Q: What does DFT-r2SCAN give for Zn3TiO5 (space group Pc)?
A: The net magnetic moment is 0.0 μB/atom.

Task: estimate the DFT-r2SCAN result for Rh2S3 (space group Pbcn).
Answer: net magnetic moment 0.0 μB/atom

Q: What does DFT-r2SCAN give for Ba2NiAs2 (space group P63/mmc)?
A: The net magnetic moment is 0.3 μB/atom.

Q: What does r²SCAN+U give for SmCu3Fe4O12 (space group Im-3) (remark: 4f moments left out)?
A: The net magnetic moment is 0.0 μB/atom.